| Crystal | Case | Theory | Remark | Result |
|---|---|---|---|---|
| adsorbed NH3 on unpassivated Ge(100) with a p(2×2) buckled-dimer reconstruction | associative (non-dissociative) adsorption at 0.78 nm⁻² | r²SCAN+rVV10 | - | net charge of the adsorbed species by Bader partitioning 0.15 e; vacuum level shift ΔE_vac due to adsorption -0.72 eV |
| Zr(NMe2)4 adsorbed on bare Cu(111) | associative (non-dissociative) adsorption at 0.67 nm⁻² | r²SCAN+rVV10 | - | net charge of the adsorbed species by Bader partitioning 0.12 e; work function shift upon adsorption -1.28 eV |
| CH3CHC(C)O(ads) on Ru(10-15) | - | rev-vdW-DF2 | - | net charge of the adsorbed species by Bader analysis -0.98 e; work function change upon adsorption at one adsorbate per 1.35 nm² -0.09 eV; highest-frequency harmonic mode of the adsorbate 3029 cm^-1 |
| SiHBr2 adsorbed on Si-terminated TiSi(210) (axes b < c < a) | - | rev-vdW-DF2 | - | net charge of the adsorbed species by Bader analysis -0.69 e; work function change upon adsorption at one adsorbate per 0.97 nm² 0.21 eV; highest-frequency harmonic mode of the adsorbate 2057 cm^-1 |
| Ti(N(CH3)2)Cl adsorbed on N/Ti-terminated TiN(100) | - | rev-vdW-DF2 | - | net charge of the adsorbed species by Bader analysis -0.11 e; work function change upon adsorption at one adsorbate per 1.07 nm² 0.18 eV; highest-frequency harmonic mode of the adsorbate 3013 cm^-1 |
| SH adsorbed on silanol-terminated α-cristobalite SiO2(101), 4.9 single (non-geminal) silanols per nm² | associative (non-dissociative) adsorption at 0.61 nm⁻² | r²SCAN+rVV10 | - | net charge of the adsorbed species by Bader partitioning 0.03 e; vacuum level shift ΔE_vac due to adsorption -0.07 eV; adsorbate spin magnetic moment from Hirshfeld partitioning (absolute value) 0.94 μB |
| Al(CH3)Br adsorbed on the Al/Sc-terminated Al3Sc(111) surface | - | rev-vdW-DF2 | - | net charge of the adsorbed species by Bader analysis -0.35 e; work function change upon adsorption at one adsorbate per 1.16 nm² 0.04 eV; highest-frequency harmonic mode of the adsorbate 3022 cm^-1 |
| Rh(CO)2(ads) on Rh(211) | - | rev-vdW-DF2 | - | net charge of the adsorbed species by Bader analysis -0.43 e; work function change upon adsorption at one adsorbate per 1.07 nm² 0.59 eV; highest-frequency harmonic mode of the adsorbate 1800 cm^-1 |
| SiH4 adsorbed on a bare RuO2(110) slab | associative (non-dissociative) adsorption at 0.85 nm⁻² | r²SCAN+rVV10 | the slab's magnetism is unchecked; the slab's magnetism is probably much exaggerated; at best metastable, as a reacted form is lower in r2SCAN+rVV10 | net charge of the adsorbed species by Bader partitioning 0.53 e; work function shift upon adsorption -0.05 eV; adsorbate spin magnetic moment from Hirshfeld partitioning (absolute value) 0.02 μB |
| atomic H adsorbed on Si0.5Ge0.5(100)-(2×1), with one Cl on each dimer atom | coverage 0.82 per nm² | r²SCAN+rVV10 | one random arrangement of the alloy; a bond of the surface opens | net charge of the adsorbed species by Bader partitioning -0.66 e; vacuum level shift ΔE_vac due to adsorption -0.06 eV; adsorbate spin magnetic moment from Hirshfeld partitioning (absolute value) 0.00 μB |
| CH2CH2I on CH2CHCH2/Mo(110) at a precoverage of 2.7 CH2CHCH2/nm² | 1.12 nm² surface supercell | rev-vdW-DF2 | - | net charge of the adsorbed species by Bader analysis -0.67 e; adsorbate-induced work function change 0.63 eV; highest-frequency harmonic mode of the adsorbate 3106 cm^-1 |
| F2/chlorinated m-HfO2(-111) with 2.3 terminal + 6.9 bridging Cl nm⁻² | associative (non-dissociative) adsorption at 0.76 nm⁻² | r²SCAN+rVV10 | at best metastable, as a reacted form is lower in r2SCAN+rVV10 | net charge of the adsorbed species by Bader partitioning -0.29 e; vacuum level shift ΔE_vac due to adsorption 0.33 eV |
| atomic H adsorbed on fluorinated α-Al2O3(1-102), with 8.2 terminal F and 8.2 bridging F per nm² | coverage 0.82 per nm² | r²SCAN+rVV10 | the surface is metastable, as it has a lower form | net charge of the adsorbed species by Bader partitioning 0.02 e; vacuum level shift ΔE_vac due to adsorption -0.03 eV; adsorbate spin magnetic moment from Hirshfeld partitioning (absolute value) 0.90 μB |
| CHCHCCHCH adsorbed on the Co/Si-terminated CoSi2(110) surface | - | rev-vdW-DF2 | - | net charge of the adsorbed species by Bader analysis -2.26 e; work function change upon adsorption at one adsorbate per 1.21 nm² -0.58 eV; highest-frequency harmonic mode of the adsorbate 3047 cm^-1 |
| Me-amd adsorbed on Al-terminated θ-CuAl2(001) precovered with 10.9 Al per nm² | 1.46 nm² cell, Me-amd: N,N'-dimethylacetamidinate | rev-vdW-DF2 | - | net charge of the adsorbed species by Bader analysis -0.94 e; adsorbate-induced work function change -0.89 eV; highest-frequency harmonic mode of the adsorbate 3068 cm^-1 |
| adsorbed NO on an unsupported MoS2 monolayer | associative (non-dissociative) adsorption at 0.72 nm⁻² | r²SCAN+rVV10 | - | net charge of the adsorbed species by Bader partitioning -0.01 e; vacuum level shift ΔE_vac due to adsorption -0.04 eV; adsorbate spin magnetic moment from Hirshfeld partitioning (absolute value) 0.97 μB |